BaMoO3(SeO3) [No. 14], (010) surface plane, half a layer of O termination above O, Mo, half a layer of O and Se, from the bulk band edges by r2SCAN → electron affinity χ 4.57 eV
GdBi2O4I [No. 123], (001) surface plane, half a layer of I termination above Bi, from the bulk band edges by HSE06 → electron affinity χ 5.03 eV
zinc nickel oxide ZnNi9O10 [No. 2], (110) surface plane, Ni5O5 termination above ZnNi4O5, from the bulk band edges by r2SCAN+U → electron affinity χ 2.04 eV
ST12 Ge, (101) surface plane, Ge termination above 2 Ge, from the bulk band edges by HSE06 → electron affinity χ 4.53 eV [lab value: Ge (diamond, Fd-3m): electron affinity 4.13 eV (298 K)]
barium gallium oxide BaGa4O7 [No. 176], (10-10) surface plane, BaGa2O4 termination above Ga4O6, from the bulk band edges by HSE06 → electron affinity χ 2.44 eV
triclinic RbNbO3, (001) surface plane, half a layer of Rb termination above Rb and O, from the bulk band edges by HSE06 → electron affinity χ 0.13 eV
SrYBS4 [No. 11], (010) surface plane, S termination above SrYBS2, from the bulk band edges by HSE06 → electron affinity χ 3.57 eV
thulium phosphide TmP5 [No. 11], (10-1) surface plane, 2 P termination above TmP2, from the bulk band edges by HSE06 (remark: 4f levels left out) → electron affinity χ 5.44 eV